At the r2SCAN+rVV10 with HSE06 band edges level, strontium disulfide (112) [I4/mcm] with a zirconium(0001) [P6₃/mmc] overlayer (remark: this method failed a lab check: a barrier's change between two metals on one substrate) shows an electron Schottky barrier of 0.642 eV and a hole Schottky barrier of 1.73 eV.
At the r2SCAN+rVV10 level, platinum diselenide (0001) [P3̄m1] on top of titanium diboride (101̄2) [P6/mmm] shows a work of interfacial separation of 2.01 J/m², a shortest nearest-neighbour distance across the interface of 2.05 Å and a work function difference (PtSe₂ minus TiB₂) of 1.48 eV.